Calculated properties

We ran r2SCAN+U on PbAcPuO6 (P-31c) and found that its sizes of spin moments (with spin-orbit coupling, Pu) is 1.14 μB.

We ran r2SCAN+rVV10 on CsGdHgS₃ (#63) and found that its sizes of spin moments (with spin-orbit coupling, Gd) is 6.94 μB.

We ran r2SCAN meta-GGA on HfZrNi₂Ge₄ (#99) and found that its sizes of spin moments (with spin-orbit coupling, Ni) is 0.42 μB and its net spin moment (with spin-orbit coupling) is 0.93 μB per formula unit.

When Ba₂PbPuS₅ (#36) is calculated with r2SCAN+rVV10, the sizes of spin moments (with spin-orbit coupling, Pu) is 4.07 μB.

We ran r2SCAN meta-GGA on Sc₈FeSn₂ (#71) and found that its sizes of spin moments (with spin-orbit coupling, Fe) is 1.26 μB and its net spin moment (with spin-orbit coupling) is 4.51 μB per formula unit.

When Fe₃Pt₄Cu₂ (#12) is calculated with r2SCAN meta-GGA, the sizes of spin moments (with spin-orbit coupling, Pt) is 0.33 μB and the net spin moment (with spin-orbit coupling) is 10.85 μB per formula unit.

We ran r2SCAN meta-GGA on BaAgHgF₆ (#1) and found that its sizes of spin moments (with spin-orbit coupling, Ag) is 0.56 μB and its net spin moment (with spin-orbit coupling) is 0.99 μB per formula unit.

We ran r2SCAN+rVV10 on Hf₂VSe₆ (#12) and found that its sizes of spin moments (with spin-orbit coupling, V) is 1.41 μB and its net spin moment (with spin-orbit coupling) is 1.24 μB per formula unit.

We ran r2SCAN meta-GGA on La₈CoAu₂ (#12) and found that its sizes of spin moments (with spin-orbit coupling, Co) is 1.58 μB.

We ran r2SCAN+U on Sr₂CuPtO₆ (#14) and found that its sizes of spin moments (with spin-orbit coupling, Cu) is 0.74 μB, its sizes of spin moments (with spin-orbit coupling, Pt) is 0.47 μB, its sizes of spin moments (with spin-orbit coupling, O) is 0.20 μB and its net spin moment (with spin-orbit coupling) is 2.65 μB per formula unit.

When AmCl3 (P63/m) is calculated with r2SCAN meta-GGA, the sizes of spin moments (with spin-orbit coupling, Am) is 5.64 μB and the net spin moment (with spin-orbit coupling) is 5.83 μB per formula unit.

We ran r2SCAN+U on Rb₄U₃NbO₁₂ (#229) and found that its sizes of spin moments (with spin-orbit coupling, U) is 0.85 μB.